Computed values

When Sc<sub>2</sub>Sn<sub>2</sub>O<sub>7</sub> [Fd-3m] is calculated with r²SCAN0, the computed E<sub>g</sub>^dir is 5.684 eV.
We ran DFT-HSE06 on Cu<sub>6</sub>Fe<sub>2</sub>SnS<sub>8</sub> [P-4m2] (+3% isotropic strain within the (001) plane) (remark: not the ground state; doubtful: the run may have ended in a false, metastable or unconverged electronic or spin state) and found that its largest atomic spin magnetic moment is 3.518 Bohr magnetons.
When U<sub>2</sub>CoPtGa [Pmc2<sub>1</sub>] is calculated with DFT-r2SCAN, the net spin moment is 0.55 μB per atom.
We ran rVV10 on C<sub>14</sub>H<sub>8</sub>CuP<sub>6</sub>O<sub>2</sub> [P-1] (P = 3 GPa) and found that its cell volume per atom is 11.3 Å^3/atom.
We ran r²SCAN+D3(BJ) on Ti<sub>3</sub>S<sub>2</sub>Se<sub>4</sub> [P3m1] and found that its cell volume per atom is 20.9 Å^3/atom.
When RbKGe<sub>2</sub>H<sub>6</sub> [Pm] is calculated with DFT-HSE06, the ΔH<sub>f</sub> is -0.14 eV atom⁻¹.
We ran HSE12s on Fe<sub>2</sub>Co<sub>7</sub>Pt<sub>3</sub> [Cm] (-3% isotropic strain within the (001) plane) and found that its computed E<sub>g</sub> is 0.00 eV.
When FePt3 (disordered fcc, Fm-3m) is measured, the saturation moment per atom is 1 μB (disordered by cold working, low temperature). When L12 FePt<sub>3</sub> [Pm-3m] is calculated with MVS (remark: not the ground state), the net spin moment is 1.27 μB per atom.
We ran DFT-HSE06 on Zr<sub>3</sub>In<sub>2</sub>Ga [P4/mmm] and found that its ΔH<sub>f</sub> is -0.48 eV atom⁻¹.
We ran MACE-MPA-0+D3(BJ) (machine-learned potential) on SrIn<sub>2</sub>O<sub>4</sub> (strontium indate) [I4/mmm] and found that its bulk modulus K is 110 GPa.
We ran PBEsol+SOC on MgAg<sub>4</sub>Sn [F-43m] and found that its average DOS within approximately ±0.2 eV of the Fermi level is 0.165 states/eV per atom.
When Hg2Cd3Te5 [R3m] (on the lattice of Hg2Zn3Te5) is calculated with DFT-HSE06, the computed E<sub>g</sub>^dir is 1.061 eV.